Calculated properties

[r2SCAN] Al2TeO6 [P42/mnm]: magnetic moment = 0.00 μB per atom
[r2SCAN+rVV10] Cu₂Al₂Te₃Se [Fmm2, No. 42]: magnetic moment = 0.00 μB per atom
[HSE06+D3] NbTcS₄ [Pm, No. 6]: volume = 16.9 Å³ per atom
[r2SCAN, harmonic] YAuGa₆ [P4/mmm, No. 123], element: Y: root-mean-square displacement of Y along one axis at 298 K by r2SCAN = 0.181 Å
[r2SCAN] Tb3Au5Zn6 [Immm], (001) surface: surface energy = 1.26 J/m²
[HSE06] Cs₄Hg₃Zn₃Ge₂Se₁₂ [C2, No. 5]: theoretical least direct gap = 1.71 eV
[r2SCAN] CaPd₃O₄ [Pm3̄n, No. 223]: formation energy = -1.35 eV per atom
[r2SCAN] VNiB3 [Cmcm]: spin polarisation of the current, negative for the minority spin = 0.00 %, lowest plasma frequency of any direction = 2.45 eV, highest plasma frequency of any direction = 3.68 eV, resistivity times mean free path = 16.3 10⁻¹⁶ Ω m², resistivity times mean free path, along the best axis = 12.8 10⁻¹⁶ Ω m², resistivity times mean free path, along the worst axis = 28.8 10⁻¹⁶ Ω m²